DFT results

With LAK on r²SCAN geometries, we obtain for an In atom (bonded to 5 O at 2.10 to 2.15 Å) in a-InGaZnO4 at a low density of 4.75 g/cm³ (defect-free, quenched sample 2) (remark: such values missed their lab check, which had only other elements; a learned potential made the glass) a quadrupole coupling C_Q of ¹¹⁵In of 157 MHz.